Simulation summary

With transition-state theory with Eckart tunneling on CCSD(T)//ωB97X-D3(BJ), we obtain for the gas-phase formation of SiCl3OCH(CH3)2 and HCl from SiCl4 and CH3CH(CH3)OH by protonolysis (remark: the same calculation in ωB97M-V missed its lab check on rates; part of the path wasn't followed, so the barrier may be higher) a log10 rate constant (cm3 molecule-1 s-1, 100 °C, high-P limit) of -24.0, a log10 rate constant (cm3 molecule-1 s-1, 200 °C, high-P limit) of -22.2, a log10 rate constant (cm3 molecule-1 s-1, 300 °C, high-P limit) of -20.9 and a log10 rate constant (cm3 molecule-1 s-1, 400 °C, high-P limit) of -20.0.
Calculations on the gas-phase ligand exchange MoO2(acac)2 + Si2H6 → MoH(O)2(acac) + CH3C(O)CHC(CH3)OSiH2SiH3 (acac: acetylacetonate) with transition-state theory with Eckart tunneling on r²SCAN-D4//ωB97X-D3(BJ) (remark: not checked against measurements; part of the path wasn't followed, so the barrier may be higher) yield a log10 rate constant (cm3 molecule-1 s-1, 100 °C, high-P limit) of -34.2, a log10 rate constant (cm3 molecule-1 s-1, 200 °C, high-P limit) of -30.2, a log10 rate constant (cm3 molecule-1 s-1, 300 °C, high-P limit) of -27.5 and a log10 rate constant (cm3 molecule-1 s-1, 400 °C, high-P limit) of -25.6.